transition-state theory on RPBE//r²SCAN+rVV10 gives the reaction AsH3(g) + H* → AsH2* + H2(g) (exchange with a surface group; the two bonds swap partners) at a surface Si atom at a step's edge on H-covered Si(001)-2×1 with unrebonded SB steps (4.73 nm² surface cell) (remark: not checked against measurements) a log10(rate/s⁻¹) per free site from the gas at 1 Torr, 400 °C of -14.0, a log10(rate/s⁻¹) per free site from the gas at 1 Torr, 600 °C of -10.1, a log10(rate/s⁻¹) per free site from the gas at 1 Torr, 800 °C of -7.5 and a log10(rate/s⁻¹) per free site from the gas at 1 Torr, 1000 °C of -5.8.
transition-state theory on ωB97M-V//r²SCAN+rVV10 predicts that the etch step (*CH2)(*O)2SiF + HF(g) → (*O)2SiF2 + *CH3 (HF breaking the Si-C back bond; CH2 in place of one of the site's O neighbours) on α-cristobalite SiO$_{2}$(101) with 4.9 single Si-OH groups per nm² (1.63 nm² surface cell) (remark: r2SCAN+rVV10 missed its lab check on barriers) has a log10(rate/s⁻¹) per free site, from the gas at 1 Torr and 25 °C of -27.5, a log10(rate/s⁻¹) per free site, from the gas at 1 Torr and 250 °C of -14.7, a log10(rate/s⁻¹) per free site, from the gas at 1 Torr and 600 °C of -7.8, a log10 of the kinetic constant in s⁻¹ for the adsorbed molecule passing over the barrier at 25 °C of -27.3, a log10 of the kinetic constant in s⁻¹ for the adsorbed molecule passing over the barrier at 250 °C of -10.1 and a log10 of the kinetic constant in s⁻¹ for the adsorbed molecule passing over the barrier at 600 °C of -1.0.